Simulation summary

PBE gives a sheet of ZrSnSe2S2 (remark: doubtful: it includes the strain energy of another functional's geometry) a mixing enthalpy ΔH_mix with respect to ZrSnSe4 and ZrSnS4 in the same 2D structure of 21.01 meV per atom.